Compound; Symmetry; System; Functional; Remark; Result
Hf5S6Se4; P3m1; +2% biaxial strain in the (0001) plane, other dimensions held; SevenNet-0+D3(BJ) (machine-learned potential); -; "energy relative to the unstrained cell 8.278 meV/atom; mean in-plane stress, positive in tension 2.858 GPa"
GeIn2Te4; -; sheet; WC; doubtful; density of states within about 0.2 eV of the Fermi level 0.204 states/eV per atom